Simulation summary

Within DFT (r2SCAN), a (01-18)-oriented surface of CuPt-ordered Ga2AsP (space group #160) (Ga2AsP termination above Ga2AsP, from the bulk band edges) is found to have an electron affinity of 3.75 eV.
Within DFT (r2SCAN), the (010) surface of Ba2V2O7 (space group P-1) (ending in O over O, O, O and BaO, from the bulk band edges) is found to have an electron affinity of 3.43 eV.
A (1 1 -1)-oriented surface of monoclinic K2(H6TeO6)(SeO4) (space group #15) (KO (out of KO2) termination above O (out of OSe), Se (out of OSe), O, H, O (out of KO2) and 2 H, from the bulk band edges) was studied in DFT (r2SCAN), where its electron affinity equals 2.87 eV.
A (1 0 1)-oriented surface of Ruddlesden–Popper Li2La2Ti3O10 (half a plane of O termination above La, from the bulk band edges) was studied in hybrid DFT (HSE06), where its electron affinity equals 2.69 eV.